First-principles data

Formula  Space group  Method  Remark  Mixing energy relative to FrBrCl and CsBrCl in the C2/m structure [meV/atom]
FrCs3Br4Cl4  Amm2  B3PW91  doubtful: it includes the strain energy of another functional's geometry  0.052